alpha-CaF₂, Caᵢ defect / HSE06 hybrid DFT / (+/2+) double donor level above the valence band: 8.42 eV / (+/2+) double donor level below the conduction band: 1.03 eV / (0/+) donor level above the valence band: 9.34 eV / (0/+) donor level below the conduction band: 0.11 eV
triclinic Au₂CuF₈ (P1̄) / r²SCAN+rVV10 / E_exf: 25.6 meV Å⁻² / exfoliation energy: 66 meV per atom / monolayer ionization potential: 7.66 eV
wurtzite OZn (P6₃mc), N(O)–V(Zn) complex / HSE06 hybrid DFT (remark: N_O–v_Zn can rearrange into a lower defect) / E_bind (positive = bound) for (N(O)–V(Zn))[+] from N(O)[+] + V(Zn)[0]: 4.00 eV / E_bind (positive = bound) for (N(O)–V(Zn))[2-] from N(O)[0] + V(Zn)[2-]: 0.70 eV
orthorhombic PtTaTe₅ (Cmcm) / r²SCAN+rVV10 / distance between the nearest platinum and tellurium atoms: 2.67 Å / distance between the nearest tantalum and tellurium atoms: 2.83 Å
SrCr2O4 (Pmmn), (201) surface, ending in Sr (out of SrO8) over 8 O (out of SrO8) and Sr2Cr8 / r²SCAN+U / specific surface energy: 1.36 J/m2
monoclinic ClPbS₂Sb (P2₁/m) / r²SCAN+rVV10 / E_above_hull: 67 meV per atom / crystal binding energy relative to isolated atoms: 3.35 eV atom⁻¹ / ρ: 5.27 g/cm^3 / spin-orbit-corrected formation energy per atom: -0.616 eV atom⁻¹
MgHgO2 (R-3m), Mg on Hg's site, in equilibrium with the phases into which the crystal would decompose / r²SCAN with HSE06 band edges / defect formation energy at mid-gap: 2.82 eV
hexagonal BN, Agᵢ migration, net charge 0, unpaired electrons: 1 / CCSD(T) embedded in RPA+ (remark: The program warned of lost_moment; this method missed its lab check) / energy barrier for diffusion within the (0 0 1) plane: 0.04 eV
monoclinic CuGaSeTe (Cc), small electron polaron / r²SCAN+rVV10 (remark: no self-trapped carrier was found) / E_trap: 0.00 eV
monoclinic Be₂Se₃Zn (Cc), Beᵢ defect / r²SCAN with HSE06 band edges (remark: further charges may be stable) / zero-phonon line (ZPL) for hole capture at q = +1: 2.47 eV / structural relaxation energy after a defect of charge +1 captures a hole: 0.98 eV / average phonon energy for hole capture in charge state +1: 26 meV / Huang–Rhys factor (lower bound) for hole capture in the +1 charge state: 37.5 / classical hole capture barrier (q = +1): 0.57 eV / PL band maximum ħω_max for radiative capture of a VBM hole in charge state +1: 1.49 eV
monoclinic As2Se3 (P21/c), (021) surface, ending in 2 Se over As / r²SCAN+rVV10 / specific surface energy: 0.37 J/m2
Sr2Mn3As2O2 (I4/mmm), (114) surface, ending in Mn over SrAs / r2SCAN meta-GGA / workfunction: 3.85 eV
tetragonal BeSe₂Zn (I4̄2d), Zn(Se) defect / DD-RSH-CAM / (+/2+) double donor level above the valence band: 1.95 eV / (+/2+) double donor level below the conduction band: 2.09 eV / (0/+) donor level above the valence band: 2.36 eV / (0/+) donor level below the conduction band: 1.68 eV / (-/0) acceptor level above the valence band: 2.90 eV / (-/0) acceptor level below the conduction band: 1.14 eV
cubic Ca₂Ge, Li(Ca) defect, in the growth limit that most favours this defect / r²SCAN with HSE06 band edges / E_form at the VBM (q = 0): 1.10 eV / E_form at the VBM (q = -1): 1.46 eV
Cd2SnGeP4 (I-4), (001) surface, ending in half a plane of P over CdSn, from the bulk band edges / r2SCAN meta-GGA / electron affinity: 4.37 eV
AgGa0.733Rh0.267O2 (R-3m), random alloy / r2SCAN meta-GGA / atomic volume: 12.2 Å3/atom